| Crystal | Symmetry | Case | Theory | Remark | Formation energy E_f [eV] |
|---|---|---|---|---|---|
| La2Ga2Sn | P4/mbm | neutral Ga vacancy, 30-atom cell, from the pure elements | r2SCAN | - | 1.22 |
| NbWSiC3 | P3m1 | neutral Si-on-W antisite, 24-atom cell, from the pure elements | LDA | doubtful: it includes the strain energy of another functional's geometry | -0.74 |
| HfFe4Al | F-43m | neutral Hf vacancy, 24-atom cell, from the pure elements | WC | doubtful: it includes the strain energy of another functional's geometry | 4.40 |
| Ag10In3SnSb2 | #6 | O(i)^0, pure-element reservoirs, 32-atom supercell | r2SCAN | - | -1.10 |
| Ca2MnSnSe4 | #10 | Vac(Se)^0 (next to 3 Ca, 1 Mn and 2 Sn), pure-element reservoirs, 32-atom supercell | MACE-MPA-0 (machine-learned potential) | - | 2.61 |
| Mg3Zn3S2Te4 | #8 | Te(Zn)^0 (site 2 of 3), pure-element reservoirs, 36-atom supercell | SevenNet-0 (machine-learned potential) | - | 1.86 |
| CsRbCd2P2 | #164 | Cd(P)^0, pure-element reservoirs, 24-atom supercell | r2SCAN | doubtful | 2.26 |
| YTe2 | #129 | N(i)^0, 24-atom host supercell, Y-rich regime | SOGGA | doubtful: it includes the strain energy of another functional's geometry | 3.01 |
| SiGe5N8 | #6 | Si(Ge)^0 (site 5 of 5), pure-element reservoirs, 28-atom supercell | LDA | doubtful: it includes the strain energy of another functional's geometry | -2.41 |
| Mn6BGe2 | P-62m | neutral Mn vacancy (13-fold site), 27-atom cell, from the pure elements | r²SCAN+rVV10 | doubtful: it includes the strain energy of another functional's geometry | 1.59 |
| CaPdNi3B | #191 | Ca(Ni)^0, pure-element reservoirs, 36-atom supercell | MACE-MPA-0 (machine-learned potential) | - | 1.74 |
| MgHfCuZn | #216 | Zn(Mg)^0, pure-element reservoirs, 32-atom supercell | r2SCAN | - | 0.10 |
| Na3LiWO5 | #2 | W(Na)^0 (site 2 of 3), pure-element reservoirs, 40-atom supercell | HSE06 | - | 5.25 |
| Sn2Si6C7Ge | Cm | neutral Sn vacancy (site 2 of 2), 32-atom cell, from the pure elements | PBEsol | - | 3.71 |
| LaAu4Ga3 | #123 | Ga(Au)^0, pure-element reservoirs, 32-atom supercell | PBEsol | - | 0.08 |
| AuCu2Sn3 | #167 | Vac(Cu)^0, pure-element reservoirs, 24-atom supercell | HSE06 | doubtful: it includes the strain energy of another functional's geometry | 0.45 |